An O atom (bonded to 2 Ga at 1.89 to 1.96 Å, 1 In at 2.14 Å and 1 Zn at 2.22 Å; 3.6 Å from the defect's centre; 2.6 Å into the amorphous InGa3Zn2O8 from the interface) at an O vacancy with 2 N in place of 2 O beside it (charge +6; 0.5 Å into the amorphous InGa3Zn2O8 from the interface) in a stack of amorphous HfO2/amorphous InGa3Zn2O8 heterostructure was studied in HSE06 (remark: one small model of the interface; includes a wider rearrangement of the stack; an unsure alignment; atoms move off their sites; the defect has rebonded away from its first site), where its intrinsic-atomic-orbital (IAO) charge of O (ground state) equals -0.84 e.